Simulation summary

Compound & Space group & Theory & G_VRH [GPa] & Aggregate Young's modulus Y (VRH) [GPa] & Elastic stiffness constant C11 [GPa] & Elastic stiffness constant C12 [GPa] & Elastic stiffness constant C13 [GPa] & Elastic stiffness constant C33 [GPa] \\
\hline
Ca2SrPBi & P4/mmm & MACE-MPA-0 (machine-learned potential) & 7.77 & 21.43 & 62.02 & 25.70 & 7.89 & 61.59 \\